Calculated properties

r2SCAN+U gives tetragonal KCoCl₄ (space group I4₁/a) a net magnetic moment of 0.00 μB per atom.
r2SCAN+D4 predicts that YTiCl7 (space group R3) has a net magnetic moment of 0.00 μB per atom.
r2SCAN predicts that tetragonal LiCaUF₈ (space group I-4) (remark: the magnetic order is undecided) has a net magnetic moment of 0.09 μB per atom.
r2SCAN+rVV10 predicts that monoclinic RbRuBrF₅ (space group P2₁/m) has a net magnetic moment of 0.00 μB per atom.
r2SCAN+rVV10 predicts that orthorhombic PbSn₃O₈ (space group Pmmm) has a net magnetic moment of 0.00 μB per atom.
r2SCAN+rVV10 predicts that orthorhombic KCaInSb₂ (space group Cmme) has a net magnetic moment of 0.00 μB per atom.
r2SCAN predicts that tetragonal LaRhC₂ (space group P4₁) has a net magnetic moment of 0.00 μB per atom.
r2SCAN+U gives monoclinic Li₂FeAlO₄ (space group P2/m) a net magnetic moment of 0.00 μB per atom.
PBE predicts that A7 P (space group R-3m) has a net magnetic moment of 0.00 μB per atom.
r2SCAN+rVV10 predicts that triclinic Cs₂Ta(O₂)F₅ (space group P1) has a net magnetic moment of 0.00 μB per atom.
r2SCAN gives orthorhombic LaInO₃ (space group Cmcm) a net magnetic moment of 0.00 μB per atom.
r2SCAN+rVV10 gives monoclinic HfTiTe (space group C2/m) a net magnetic moment of 0.00 μB per atom.
PBE gives hexagonal Sc₂Zr₃Si₃ (space group P6₃/mcm) a net magnetic moment of 0.00 μB per atom.
r2SCAN gives rhombohedral NaReO₃ (space group R-3c) a net magnetic moment of 0.00 μB per atom.
r2SCAN gives Fe5B2 (space group C2/c) a net magnetic moment of 1.66 μB per atom.
r2SCAN predicts that trigonal ScMnSb₂ (space group P-3m1) has a net magnetic moment of 1.01 μB per atom.